Simulation summary

Within r2SCAN molecular dynamics, a recoil event initiated on the silicon sublattice of silicon in Fd3̄m, no. 227 (primary knock-on atom with 4 bonds to Si, directed along [-0.17 -0.23 1], 39° from head-on with a bonded neighbor, aimed 1.5 Å wide of the Si atom 1.8 Å ahead, 144-atom system at 0 K) (remark: not checked against measurements; may be too low, as the damage wasn't relaxed; from the kinematics of one head-on collision with a free atom) is found to have a threshold H ion energy for any lasting displacement damage of 147 eV, a threshold He ion energy for any lasting displacement damage of 45.1 eV, a threshold B ion energy for any lasting displacement damage of 24.5 eV, a threshold F ion energy for any lasting displacement damage of 20.5 eV, a threshold Ar ion energy for any lasting displacement damage of 20.3 eV and a threshold As ion energy for any lasting displacement damage of 24.8 eV.

A recoiling Si atom in SiGe in F-43m (bonded to 4 Ge, 144-atom cell at 0 K, kicked along [-1 1 0.2], 43° from pointing at a bonded neighbour, on a line that passes 0.5 Å from the Si atom 3.9 Å ahead) was studied in r2SCAN molecular dynamics (remark: not checked against measurements; from the kinematics of one head-on collision with a free atom), where its threshold H ion energy for any lasting displacement damage equals 85.2 eV, its threshold He ion energy for any lasting displacement damage equals 26.1 eV, its threshold B ion energy for any lasting displacement damage equals 14.2 eV, its threshold F ion energy for any lasting displacement damage equals 11.8 eV, its threshold Ar ion energy for any lasting displacement damage equals 11.8 eV and its threshold As ion energy for any lasting displacement damage equals 14.4 eV.

A recoil event initiated on the nitrogen sublattice of silicon nitride (β-Si₃N₄, PKA on a threefold axis and bonded to 3 Si, 182-atom supercell, 0 K, recoil away from one neighbor and ~3° off that bond axis, 58° from the direction to a bonded neighbor, 92° from the c axis, impact parameter 1.2 Å with the N atom 2.5 Å ahead) was studied in r2SCAN molecular dynamics (remark: not checked against measurements; from the kinematics of one head-on collision with a free atom), where its threshold H ion energy for any lasting displacement damage equals 65.5 eV, its threshold He ion energy for any lasting displacement damage equals 23.7 eV, its threshold B ion energy for any lasting displacement damage equals 16.7 eV, its threshold F ion energy for any lasting displacement damage equals 16.8 eV, its threshold Ar ion energy for any lasting displacement damage equals 21.3 eV and its threshold As ion energy for any lasting displacement damage equals 30.9 eV.

A recoiling Al atom in AlN in P63mc (wurtzite structure, bonded to 4 N, 192-atom cell at 0 K, kicked about 3° off the line of one of its bonds, away from that neighbour, 67° from pointing at a bonded neighbour, 72° from the c axis, on a line that passes 1.3 Å from the Al atom 4.2 Å ahead) was studied in r2SCAN molecular dynamics (remark: not checked against measurements; from the kinematics of one head-on collision with a free atom), where its threshold H ion energy for any lasting displacement damage equals 205 eV, its threshold He ion energy for any lasting displacement damage equals 63.1 eV, its threshold B ion energy for any lasting displacement damage equals 34.8 eV, its threshold F ion energy for any lasting displacement damage equals 29.3 eV, its threshold Ar ion energy for any lasting displacement damage equals 29.5 eV and its threshold As ion energy for any lasting displacement damage equals 36.5 eV.

A recoil event initiated on the carbon sublattice of silicon carbide in P6₃mc, no. 186 (primary knock-on atom with 4 bonds to Si on one of the crystallographically distinct 4H sites, supercell of 192 atoms at 0 K, launched in the [-0.03 -0.97 1 0.8] direction, 57° from head-on to a bonded atom, along a line missing the silicon atom 4.1 Å ahead by 1.6 Å) was studied in r2SCAN molecular dynamics (remark: not checked against measurements; from the kinematics of one head-on collision with a free atom), where its threshold H ion energy for any lasting displacement damage equals 75.6 eV, its threshold He ion energy for any lasting displacement damage equals 28.8 eV, its threshold B ion energy for any lasting displacement damage equals 21.7 eV, its threshold F ion energy for any lasting displacement damage equals 22.8 eV, its threshold Ar ion energy for any lasting displacement damage equals 30.4 eV and its threshold As ion energy for any lasting displacement damage equals 45.3 eV.

A recoiling Si atom in SiO2 (α-quartz structure, bonded to 4 O, 180-atom cell at 0 K, kicked about 3° off the line of one of its bonds, towards that neighbour, 3° from pointing at a bonded neighbour, 109° from the c axis, on a line that passes 0.1 Å from the O atom 1.6 Å ahead) was studied in r2SCAN molecular dynamics (remark: this method missed its lab check in oxides; from the kinematics of one head-on collision with a free atom), where its threshold H ion energy for any lasting displacement damage equals 212 eV, its threshold He ion energy for any lasting displacement damage equals 65.0 eV, its threshold B ion energy for any lasting displacement damage equals 35.4 eV, its threshold F ion energy for any lasting displacement damage equals 29.5 eV, its threshold Ar ion energy for any lasting displacement damage equals 29.3 eV and its threshold As ion energy for any lasting displacement damage equals 35.8 eV.